{"formula": "Sc2CuAlO5", "sg": "P3m1", "xc": "TPSSh", "computed electronic band gap [eV]": 0.88}